{"formula": "α-cristobalite SiO2(101) with 4.9 NH2 per nm²", "case": "reaction N-H* + AlMe2(OiPr) → N-AlMe(OiPr)* + CH4 (first ligand exchange), 1.63 nm² cell", "xc": "r²SCAN+rVV10", "remark": "the surface is metastable, as it has a lower form", "zero-point correction to the activation barrier (from the adsorbed state) [eV]": -0.07, "zero-point correction to the transition-state energy (relative to the separated reactants) [eV]": -0.03, "zero-point correction to the adsorption energy before reaction [eV]": 0.04, "zero-point correction to the reaction energy (from the separated reactants to the separated products) [eV]": 0.03}
{"formula": "amorphous InGaZnO4 (cooled at 3 K/ps)", "case": "O atom (bonded to 1 In, 1 Ga and 2 Zn; 2.90 Å from the defect) at interstitial H (charge -1; as a hydroxyl; nearest metals Ga at 2.4 Å, Ga at 2.5 Å, Zn at 2.5 Å, Ga at 2.6 Å and In at 2.7 Å)", "xc": "LAK on r²SCAN geometries", "remark": "such values missed their lab check; a learned potential made the glass; metals trap two of the electrons, and in HSE06 such forms are almost never as stable as charge +1; includes a lasting rearrangement of the glass", "quadrupole coupling C_Q of ¹⁷O [MHz]": -3.57}
{"formula": "reaction Ru(acac)2(CO)2* → Ru(CH3C(O)CHC(CH2)O)(acac)(CO)2* + H* on Ru(0001) precovered with 12.6 Si per nm²", "case": "1.59 nm² cell, acac: acetylacetonate", "xc": "r²SCAN+rVV10//rev-vdW-DF2", "remark": "the same calculation in rev-vdW-DF2 missed its lab check on clean surfaces' barriers; the layer has a lower arrangement that the search missed; the barrier may be far too high, as the path may not begin at the reactant's lowest pose; the surface itself rearranges; the layer rearranges into a lower form than its reference; the search may have missed a lower arrangement of the layer; only an estimate, as no saddle converged; it binds differently on the clean surface", "energy of the transition state less that on the clean surface, both relative to the gas [eV]": 3.12}
{"formula": "anatase TiO2:N,H (1 N replacing O, 1 interstitial H, 8-formula-unit cell)", "case": "space group Cm, lowest-energy configuration sampled, fully relaxed at zero pressure", "xc": "r²SCAN+rVV10", "remark": "not checked against measurements", "mean bond length of Ti [Å]": 1.952, "effective coordination number of Ti": 5.9, "mean bond length of H [Å]": 1.027, "effective coordination number of H": 1}
{"formula": "o-HfO2 (Pca2₁, polar)", "case": "(001) thin film, +1% epitaxial strain, lowest unconstrained path found for ferroelectric switching of 32 f.u.", "xc": "r²SCAN+rVV10", "volume per cation site (at the transition state) [Å³]": 33.58, "calculated band gap (at the transition state) [eV]": 5.02}
{"formula": "clean Mo(110) surface", "case": "MoCl5 adsorbed on a full inhibitor layer of p-toluidine (bound by toluidine → C7H8N* + ½ H2; 2.0 per nm²), cell footprint 1.54 nm², gas pressure set to 10 Pa", "xc": "transition-state theory on rev-vdW-DF2//r²SCAN+rVV10", "remark": "not checked against measurements; the adsorbed precursor is ionized, so this holds only at about one per cell; with estimated vibrations", "log10 of the equilibrium fractional coverage by the intact molecule, ignoring reactions (400 °C)": 0.0}
{"formula": "amorphous phase of In-Ga-Zn-O with 1:1:2 cation stoichiometry", "case": "Zn atom (bonded to 4 O; 3.14 Å from the defect) at interstitial H (charge -1; as H on metal; nearest metals In at 1.8 Å, In at 2.0 Å, In at 2.9 Å, Zn at 3.0 Å and Zn at 3.0 Å)", "xc": "LAK on r²SCAN geometries", "remark": "such values missed their lab check; a learned potential made the glass; usually not the lowest form at this charge; includes a lasting rearrangement of the glass", "quadrupole coupling C_Q of ⁶⁷Zn [MHz]": 30.3}
{"formula": "amorphous In-Ga-Zn oxide (In:Ga:Zn = 3:1:1)", "case": "In atom (neighbours O at 2.06, 2.08, 2.12, 2.12 and 2.62 Å; nearest metal Zn at 3.00 Å; 2.59 Å from the defect) at an O vacancy (charge +2; the missing O was bonded to 2 In and 1 Zn; nearest metals In at 2.6 Å, In at 2.6 Å, Zn at 2.9 Å, Ga at 3.1 Å and In at 3.5 Å)", "xc": "DFT-r2SCAN", "remark": "not checked against measurements; a learned potential made the glass; includes a lasting rearrangement of the glass; without the cell's charged background, about 0.2 eV higher per unit of positive charge; with the core hole its sign may differ", "initial-state In 1s binding-energy shift (relative to its element's mean in the defect-free film) [eV]": 0.17, "initial-state In 1s binding-energy shift (relative to the same atom without the defect) [eV]": 0.39}
{"formula": "bare W(110)", "case": "reaction [C5H7O2]* + MoCl5 → Cl* + [C5H7O2]MoCl4* at a full inhibitor layer of acetylacetone (enol) (bound by Hacac → C5H7O2* + ½ H2; 2.7 per nm²), 1.48 nm² cell, gas at 10 Pa", "xc": "transition-state theory on r²SCAN+rVV10", "remark": "not checked against measurements; a lower path may exist; from a constrained structure, not a true saddle; other bonds change too; the top may be a constrained point on the way into the layer; with estimated vibrations", "log10 of the reverse rate constant in s⁻¹ (400 °C)": 5.0}
{"formula": "AlCl3 adsorbed on Si(100)-(2×1) with one OH and one H per dimer, all OH on the same side of the row", "case": "intact molecule, surface coverage 0.85 nm^-2", "xc": "RPA@PBEsol//r²SCAN+rVV10", "remark": "not checked against measurements; counts from the monomer, though the vapour can be largely dimers", "adsorption energy (negative if bound) [eV]": -1.81}
{"formula": "sigma-5 (210)[001] symmetric tilt grain boundary in fcc Rh with Ru impurity", "case": "substitutional at a Rh site 2.8 Å from the GB plane, one solute per 0.81 nm²", "xc": "DFT-r2SCAN", "remark": "this method missed its lab check", "segregation energy from a substitutional site in bulk Rh (negative if bound) [eV]": -0.01}
{"formula": "N/NiAl(110) with 1.1 N atoms nm⁻² adsorbed on the originally clean surface", "case": "0.92 nm^2 surface supercell", "xc": "r²SCAN+rVV10", "mean Bader charge before the modification (surface Al bonded to 1 N of the added atoms) [e]": 1.68, "mean Bader charge after the modification (surface Al bonded to 1 N of the added atoms) [e]": 1.86, "mean length of the intact back bonds to Ni before the modification (surface Al bonded to 1 N of the added atoms) [Å]": 2.485, "mean length of the intact back bonds to Ni after the modification (surface Al bonded to 1 N of the added atoms) [Å]": 2.548}
{"formula": "indium monophosphide (InP)", "sg": "No. 216", "case": "1/2[1-10](111) slip, on the shuffle plane", "xc": "HSE06 on r²SCAN geometries", "remark": "not checked against measurements", "unstable stacking fault energy (relaxed only along the normal) [mJ/m²]": 1064}
{"formula": "amorphous Al2O3 with 7.2×10¹⁴ OH/cm²", "case": "MoO2Cl2 adsorbed on a full inhibitor layer of butyl(dimethylamino)dimethylsilane (bound by SiMe2(nBu)(NMe2) + H* → SiC6H15* + C2H7N; 2.7 per nm²), cell footprint 1.11 nm², gas pressure set to 10 Pa", "xc": "transition-state theory on HSE06-D3(BJ)//r²SCAN+rVV10", "remark": "not checked against measurements; one patch of a glass that a learned potential made; the slab has a lower form; with estimated vibrations", "log10 of the equilibrium fractional coverage by the intact molecule, ignoring reactions (400 °C)": -9.2}
{"formula": "GaN(0001) surface with 75% of the surface Ga sites terminated by NH2 and 25% by NH3", "case": "band of the scissor of NH2 bonded to Ga (the 3rd highest in wavenumber of 4 such; 2 modes per cell), supercell cross-section 1.0 nm²", "xc": "DFT-PBEsol", "remark": "the slab has an unscreened polarization field", "harmonic wavenumber (intensity-weighted mean) [cm-1]": 1503}
{"formula": "the reaction H2O* + Cl* → HCl* + OH* on Si-terminated tetragonal WSi2(112)", "xc": "r²SCAN+rVV10//rev-vdW-DF2", "remark": "not checked against measurements", "reaction energy (each species adsorbed separately) [eV]": 0.42}
{"formula": "gas-phase dissociative electron attachment e⁻ + Ru(MeCp)2 → Ru(MeCp) + MeCp⁻", "xc": "PBE0-D3(BJ)//ωB97X-D3(BJ)", "remark": "not checked against measurements", "thermochemical threshold energy at 0 K [eV]": 4.28}
{"formula": "the reaction SiFN(CH3)2* → N(CH3)2* + SiF* on Si-terminated MnP-type RhSi(011) (axes b < a < c)", "xc": "harmonic transition-state theory on rev-vdW-DF2", "remark": "this method missed its lab check on barriers; a lower minimum than the products' lies just after the saddle", "log10 of the backward rate constant in s⁻¹ (300 °C, per site at unit coverages)": 11.7}
{"formula": "bixbyite In2O3", "sg": "Ia-3", "case": "Ga on In's site next to interstitial F, charge -1, on the In site with 6 O at 2.18 Å", "xc": "DFT-r2SCAN", "remark": "such values missed their lab check", "initial-state O 1s binding-energy shift from the perfect crystal (one atom 3.4 Å from the defect's centre) [eV]": -0.36, "initial-state O 1s binding-energy shift from the perfect crystal (one atom 3.7 Å from the defect's centre) [eV]": -0.82, "initial-state O 1s binding-energy shift from the perfect crystal (one atom 4.0 Å from the defect's centre, the lower in value of 2 sorts there) [eV]": -0.85, "initial-state O 1s binding-energy shift from the perfect crystal (one atom 4.0 Å from the defect's centre, the higher in value of 2 sorts there) [eV]": -0.23, "initial-state O 1s binding-energy shift from the perfect crystal (one atom 4.5 Å from the defect's centre) [eV]": -0.41}
{"formula": "the gas-phase dissociative electron attachment e⁻ + CMe2 → CMe⁻ + CH3", "xc": "CCSD(T)//ωB97X-D3(BJ)", "remark": "not checked against measurements; a ground state's spin is unsure", "thermochemical threshold energy at 0 K [eV]": 2.98}
{"formula": "bare TiN(100)", "case": "reaction [CH3S]* + Ru(tmm)(CO)3 → [CH3S]Ru(tmm)(CO)2* + CO (Ru(tmm)(CO)3 = tricarbonyl(trimethylenemethane)ruthenium) at a full inhibitor layer of methanethiol (bound by MeSH → CH3S* + ½ H2; 6.2 per nm²), less one molecule per cell,, 1.78 nm² cell, gas at 10 Pa", "xc": "transition-state theory on rev-vdW-DF2//r²SCAN+rVV10", "remark": "not checked against measurements; an unconfirmed saddle; with estimated vibrations", "log10 of the net rate per site in s⁻¹, ignoring competing reactions (150 °C)": -22.1, "log10 of the net rate per site in s⁻¹, ignoring competing reactions (250 °C)": -18.3, "log10 of the net rate per site in s⁻¹, ignoring competing reactions (350 °C)": -15.8}
{"formula": "fcc iridium", "case": "substitutional Zn atom", "xc": "DFT-r2SCAN", "remark": "the same calculation in PBEsol missed its lab check", "relaxation volume [Å³]": -0.6, "slope of the formation energy with tensile biaxial strain in the (111) plane [meV/%]": 21, "slope of the formation energy with tensile strain under uniaxial stress along [100] [meV/%]": 6}
{"formula": "the aqueous cleavage of the Ge-Ge bond of Ge(GeH3)(OH)2-GeH3 (a cluster model of germanium) by two HF", "case": "3 further explicit waters, etchant at 1 mol/L, its parts already together, associative path", "xc": "r²SCAN-D4/SMD//B3LYP-D4", "remark": "this method missed its lab check", "Gibbs energy of the reactant complex relative to the separated reactants (25 °C) [kJ/mol]": 12.2, "Gibbs energy of the intermediate relative to the separated reactants (adduct, 25 °C) [kJ/mol]": 44.8, "Gibbs energy of the second transition state relative to the separated reactants (Ge-Ge breaks and 3 H transfers, 25 °C) [kJ/mol]": 135.2, "Gibbs energy of the product complex relative to the separated reactants (25 °C) [kJ/mol]": -2.4}
{"formula": "beta-trisilicon tetranitride", "case": "P incorporated on the Si sublattice, charge -2, spin 1/2, about C1 symmetry, nucleus: Si with 4 N at 1.73 to 1.74 Å, 5.55 Å from the atom with the most spin", "xc": "PBEsol on HSE06 geometries", "remark": "this charge is never the stable one", "net spin on the atom (in its Voronoi cell) [electrons]": 0.002}